First-principles data

BEEF-vdW predicts that orthorhombic PbB4O7 (Pmn2_1) has a computed VBM–CBM gap of 4.35 eV.
HSE06 with spin-orbit coupling gives orthorhombic thallium lead iodide (TlPbI3) (Cmcm) (geometry from r2SCAN plus rVV10 nonlocal correlation) a computed VBM–CBM gap of 1.97 eV. When TlPbI3 (Cmcm) is measured, the band gap is 2.3 eV (indirect).